Task: estimate the DFT-PBEsol result for Fe2PdNi (P4/mmm) (-1.5% biaxial strain in the (001) plane).
Answer: strain normal to the (001) plane 1.462 %

Task: estimate the DFT-PBEsol result for Mn2PBr (R3m) (at 2 GPa) (remark: not the ground state).
Answer: density of states within about 0.2 eV of the Fermi level 0.713 states/eV per atom, mean Fermi velocity 1.732 10⁵ m/s, spin polarisation near the Fermi level -44.44 % and largest spin moment on one atom 3.769 μB

Task: estimate the PET-OMat-S (machine-learned potential) result for NiMn2Fe2 (I4mm, No. 107) (remark: not the ground state).
Answer: bulk modulus 125 GPa

Q: What does DFT (LDA) give for VWSi2 (Pmmm)?
A: The density is 9.129 g/cm³, the mean distance to the nearest neighbour is 2.493 Å, the lattice constant a is 3.173 Å, the lattice constant b is 3.847 Å, the lattice constant c is 4.336 Å and the mean distance from the W site to its 12 nearest neighbours is 2.693 Å.

Q: What does PBE+D3(BJ) give for PbZnSiS4 (R3m)?
A: The density of states within about 0.2 eV of the Fermi level is 0.257 states/eV per atom.

Task: estimate the DFT-PBEsol result for PtIn2 (Fm-3m).
Answer: density of states within about 0.2 eV of the Fermi level 0.398 states/eV per atom and mean Fermi velocity 10.91 10⁵ m/s

Q: What does HSE06@PBE give for CO2 (Pna21, No. 33)?
A: The calculated band gap is 9.85 eV.

Task: estimate the DFT (LDA) result for K2TaBiO6 (Pm) (on the lattice of K2TaNbO6) (remark: doubtful).
Answer: density of states within about 0.2 eV of the Fermi level 0.083 states/eV per atom

Q: What does PET-OMAD-S (machine-learned potential) give for Ga7BN8 (Pm)?
A: The lowest optical phonon at the zone centre (negative if imaginary) is 138.5 cm⁻¹.

Task: estimate the SCAN result for Sn2Si3CGe4 (Imm2, No. 44) (+2% equibiaxial strain in (001), other strain components zero).
Answer: density of states within about 0.2 eV of the Fermi level 0.100 states/eV per atom

Task: estimate the DFT-PBE result for Ba2HfZrO6 (P4/mmm) (+1.5% uniaxial strain along [001]).
Answer: volume 15.2 Å³/atom

Task: estimate the SevenNet-0 (machine-learned potential) result for a free-standing 2D crystal of MnPTe3 (biaxial strain ε∥ = -3%).
Answer: energy relative to the unstrained cell 7.834 meV/atom and mean in-plane stress, positive in tension -1.105 N/m